DFT results

[r²SCAN+rVV10] PuP2S6 (space group P42/m): electron density-of-states effective mass = 9.5 m₀, N_C (300 K) = 7.4e+20 per cm³, energy difference from the first conduction band to the next with the same spin = 0.01 eV, effective mass (holes) = 3.6 m₀, density-of-states mass m_d* for holes = 3.2 m₀, effective valence band density of states (300 K) = 1.5e+20 per cm³
[HSE06] ZrSnSe4 (space group Cmc21): calculated band gap = 1.03 eV
[r²SCAN+U] CaFe₄(PO₄)₄ (space group P1): number of 3d electrons per iron atom in filled states = 5.9, centre of gravity of the occupied Fe 3d states with respect to the top of the valence band = -5.15 eV, number of 3p electrons per phosphorus atom in filled states = 1.0, centre of gravity of the occupied P 3p states with respect to the top of the valence band = -6.73 eV, number of 2p electrons per oxygen atom in filled states = 5.1, centre of gravity of the occupied O 2p states with respect to the top of the valence band = -4.53 eV
[r2SCAN] Sc4SiSb (space group C2/c): absolute local spin moment on Sc including SOC = 0.35 Bohr magnetons, net spin moment with SOC = 2.58 μB per formula unit
[r2SCAN] La2Ni4PtSb3 (space group P-4m2): mean net atomic charge of La from Bader analysis = 1.58 e, mean net atomic charge of Ni from Bader analysis = -0.30 e, mean net atomic charge of Pt from Bader analysis = -0.94 e, mean net atomic charge of Sb from Bader analysis = -0.34 e
[r2SCAN] TaNbNi (space group Ima2): maximum ρλ over the transport axes = 12.2 ×10⁻¹⁶ Ω m²
[r2SCAN] Na₂BeB₂O₅ (space group C2/c): elastic stiffness C46 = -20.5 GPa
[r2SCAN] FeRuAl₂ (space group P4/mmm): d ln M/d ln V = 1.31, modulus of hydrostatic compression = 176 GPa
[r2SCAN] Sc₅CAs₂ (space group Pbam): 450 nm reflectance = 39 %, 550 nm reflectance = 28 %, 633 nm reflectance = 35 %, 650 nm reflectance = 36 %
[r²SCAN+U] RaSrMn₂O₆ (space group P6₃/mmc): absolute local spin moment on Mn including SOC = 2.57 Bohr magnetons
[r2SCAN] MnFeRuAl (space group F4̄3m): compression modulus = 154 GPa
[r²SCAN+rVV10] NaTlCl2 (space group R-3m): in-plane electron effective mass m*_ab = 0.58 m₀, m_e* along c = 0.67 m₀